Calculated properties

## gas-phase dissociative electron attachment e⁻ + BMe2(StBu) → BMe2 + StBu⁻
CCSD(T)//ωB97X-D3(BJ) results
remark: not checked against measurements
minimum energy thermochemically required for the reaction at 0 K: 2.46 eV

## gas-phase dissociative electron attachment e⁻ + MgPh2 → MgPh + Ph⁻
PBE0-D3(BJ)//ωB97X-D3(BJ) results
remark: not checked against measurements
minimum energy thermochemically required for the reaction at 0 K: 1.96 eV

## gas-phase dissociative ionization e⁻ + YCp2(SiH3) → YCp(SiH3)⁺ + Cp + 2 e⁻
B2GP-PLYP-D3(BJ)//ωB97X-D3(BJ) results
remark: not checked against measurements
minimum energy thermochemically required for the reaction at 0 K: 10.39 eV

## gas-phase dissociative ionization e⁻ + CoMe(CO)3 → Co(CO)3⁺ + CH3 + 2 e⁻
CCSD(T)//ωB97X-D3(BJ) results
remark: not checked against measurements; a large triples correction; a ground state's spin is unsure
minimum energy thermochemically required for the reaction at 0 K: 9.44 eV

## the gas-phase dissociative ionization e⁻ + AsH2(hmds) → AsH2 + hmds⁺ (rearranged) + 2 e⁻, hmds: bis(trimethylsilyl)amido
r2SCAN-D4//ωB97X-D3(BJ) results
remark: not checked against measurements
minimum energy thermochemically required for the reaction at 0 K: 8.41 eV

## gas-phase dissociative ionization e⁻ + RhCp(CO)(NCMe) → RhCp(NCMe)⁺ (rearranged) + CO + 2 e⁻, NCMe: acetonitrile
PBE0-D3(BJ)//ωB97X-D3(BJ) results
remark: not checked against measurements
minimum energy thermochemically required for the reaction at 0 K: 7.85 eV

## gas-phase dissociative electron attachment e⁻ + Pt(NH2)(acac) → Pt(acac)⁻ + NH2, acac: acetylacetonato
r2SCAN-D4//ωB97X-D3(BJ) results
remark: not checked against measurements
minimum energy thermochemically required for the reaction at 0 K: 2.43 eV

## gas-phase dissociative ionization e⁻ + Zr(NMe2)3(O2CH) → Zr(NMe2)2(O2CH)⁺ + NMe2 + 2 e⁻
r2SCAN-D4//ωB97X-D3(BJ) results
remark: not checked against measurements
minimum energy thermochemically required for the reaction at 0 K: 8.75 eV

## the gas-phase dissociative electron attachment e⁻ + Y(OH)(OiPr)2 → Y(OiPr)2⁻ + OH
PBE0-D3(BJ)//ωB97X-D3(BJ) results
remark: not checked against measurements
minimum energy thermochemically required for the reaction at 0 K: 4.33 eV

## gas-phase ion-pair formation e⁻ + Zr(tBu)(OMe)3 → Zr(OMe)3⁺ + tBu⁻ + e⁻
r2SCAN-D4//ωB97X-D3(BJ) results
remark: not checked against measurements
minimum energy thermochemically required for the reaction at 0 K: 8.42 eV

## the gas-phase dissociative ionization e⁻ + Se(OiPr)2 → Se(OiPr)⁺ + OiPr + 2 e⁻
B2GP-PLYP-D3(BJ)//ωB97X-D3(BJ) results
remark: not checked against measurements
minimum energy thermochemically required for the reaction at 0 K: 10.79 eV

## gas-phase dissociative electron attachment e⁻ + FeCpEt(CO)2 → FeCp(CO)2⁻ + C2H5
PBE0-D3(BJ)//ωB97X-D3(BJ) results
remark: not checked against measurements; the double hybrid and the other functionals disagree
minimum energy thermochemically required for the reaction at 0 K: 0.40 eV

## gas-phase dissociative electron attachment e⁻ + SiCl2(NEt2) → SiCl(NEt2)⁻ + Cl
CCSD(T)//ωB97X-D3(BJ) results
remark: not checked against measurements
minimum energy thermochemically required for the reaction at 0 K: 2.43 eV

## gas-phase ion-pair formation e⁻ + SbH2(OSiMe3) → SbH2⁻ + OSiMe3⁺ (rearranged) + e⁻
ωB97M-V//ωB97X-D3(BJ) results
remark: not checked against measurements
minimum energy thermochemically required for the reaction at 0 K: 8.01 eV

## gas-phase dissociative electron attachment e⁻ + Hf(iPr)(NMe2)3 → Hf(NMe2)3 + iPr⁻
B2GP-PLYP-D3(BJ)//ωB97X-D3(BJ) results
remark: not checked against measurements
minimum energy thermochemically required for the reaction at 0 K: 3.43 eV

## gas-phase dissociative ionization e⁻ + SbMe2Ph → SbMePh⁺ + CH3 + 2 e⁻
r2SCAN-D4//ωB97X-D3(BJ) results
remark: not checked against measurements
minimum energy thermochemically required for the reaction at 0 K: 9.30 eV